Calculated properties

crystal & space group & case & method & remark & surface energy per unit area [J m⁻²] & measured \\
\hline
Heusler Ni$_{2}$MnSn(110) surface & Fm-3m & 8.4 Å thick layer & r2SCAN+rVV10 & doubtful: it includes the strain energy of another functional's geometry & 1.6 & - \\
indium(III) phosphide(110) surface & - & 12.5 Å thick layer & PBE+D3(BJ) & doubtful: it includes the strain energy of another functional's geometry & 0.8 & surface energy 0.86 J/m² (single crystal, (110) face, indentation bend fracture) \\
C$_{7}$Si(11-20) surface & P3m1 & 4.0 Å thick layer & DFT (PBEsol) & - & 2.5 & - \\
Ti2NbN3 & I4/mmm & (001) surface, 19.2 Å film & r2SCAN+rVV10 & doubtful: it includes the strain energy of another functional's geometry & 1.8 & - \\
ScTaGaAl(110) surface & Pmm2 & 7.1 Å thick layer & MACE-MPA-0 (machine-learned potential) & - & 1.4 & - \\
CoNiB$_{2}$(100) surface & Pmn2$_{1}$ & 7.4 Å thick layer & DFT (PBEsol) & - & 3.2 & - \\
Ru$_{4}$Cu$_{3}$Al$_{3}$(100) surface & C2/m & 14.5 Å thick layer & PET-OMat-S (machine-learned potential) & - & 1.4 & - \\
CdSe$_{2}$O$_{5}$(001) surface & C2/c & 13.1 Å thick layer & PBEsol+D3 & doubtful: it includes the strain energy of another functional's geometry & 0.4 & - \\
ThCd$_{2}$(11-20) surface & P6/mmm & 15.1 Å thick layer & PET-MAD-S 1.6 (machine-learned potential) & - & 1.1 & - \\
CdHg$_{4}$S$_{5}$(100) surface & I-4m2 & 8.5 Å thick layer & MACE-MPA-0 (machine-learned potential) & - & 0.2 & - \\
SiO2 & Pna21 & (010) surface, 14.3 Å film & DFT (PBE) & - & 1.9 & SiO2 (phase not stated): mean surface energy 0.307 J/m² (silica) \\
TaW2 & Fmmm & (001) surface, 13.5 Å film & DFT (PBE) & - & 3.4 & - \\